Simulation summary

Within DFT-HSE06, Pb8SSe7 (Pmmm) is found to have a calculated max. energy gap near EF of 0.773 eV and a calculated E_LUMO − E_HOMO of 0.773 eV.
Within HISS, Zn incorporated on the Mg sublattice in calcium titanate-type MgAl2O4 (1 out of 6) is found to have a calculated max. energy gap near EF of 8.138 eV and a calculated E_LUMO − E_HOMO of 8.138 eV.
Within DFT-r2SCAN, Sb incorporated on the As sublattice in BaSr8As6 (R-3) (8.33% Sb doping) is found to have a calculated max. energy gap near EF of 0.837 eV and a calculated E_LUMO − E_HOMO of 0.837 eV.
A neutral La vacancy in La3MnGaS7 (P63) (24-atom cell) was studied in DFT-HSE06 (remark: not the ground state), where its calculated max. energy gap near EF equals 0.671 eV, its calculated E_LUMO − E_HOMO equals 0.671 eV, its net magnetic moment of the simulation cell (spin only) equals 7 μ_B and its largest atomic spin magnetic moment equals 3.973 μ_B.
SnSi7Ge8 (C2) was studied in DFT-HSE06, where its calculated max. energy gap near EF equals 0.983 eV and its calculated E_LUMO − E_HOMO equals 0.983 eV.
LaPS (Pnma) was studied in DFT-HSE06, where its calculated max. energy gap near EF equals 0.765 eV and its calculated E_LUMO − E_HOMO equals 0.765 eV.
Pb incorporated on the Ga sublattice (site 2 of 3) in In3Ga3S2Te4 (Cm) (1 out of 9) was studied in HSE06+D3(BJ), where its calculated max. energy gap near EF equals 0.923 eV and its calculated E_LUMO − E_HOMO equals 0.000 eV.
Within DSH, β-ZnC2O4 is found to have a calculated max. energy gap near EF of 7.406 eV and a calculated E_LUMO − E_HOMO of 7.406 eV.
Within DFT-HSE06, a neutral S antisite on the Pd site in PdSnS (P213) (cell size N_atoms = 24) is found to have a calculated max. energy gap near EF of 0.478 eV and a calculated E_LUMO − E_HOMO of 0.478 eV.
A neutral vacancy on the Tl sublattice in TlGaF6 (R-3) (cell size N_atoms = 32) was studied in TPSSh, where its calculated max. energy gap near EF equals 3.343 eV, its calculated E_LUMO − E_HOMO equals 0.394 eV, its net magnetic moment of the simulation cell (spin only) equals 3 μ_B and its largest atomic spin magnetic moment equals 0.381 μ_B.
As incorporated on the P sublattice (10-fold site) in Cs3RbCu2P2 (Pm) (1 out of 8) was studied in DFT-PBEsol, where its calculated max. energy gap near EF equals 0.705 eV and its calculated E_LUMO − E_HOMO equals 0.705 eV.
barite (BaSO4) was studied in GW (G₀W₀@r2SCAN), where its calculated max. energy gap near EF equals 8.980 eV and its calculated E_LUMO − E_HOMO equals 8.980 eV.